DFT results

compound	symmetry	theory	volume [Å³ per atom]
α-cesium fluorosulfite	Pnma, #62	r2SCAN+rVV10	20.1